First-principles data

Formula	Symmetry	Theory	Bulk modulus B0 [GPa]	measured
Sn5TeSe4	C2/m	r2SCAN+rVV10	53	-
modified spinel Mg₂SiO₄	-	r2SCAN	172	bulk modulus = 174 GPa (β, 298 K)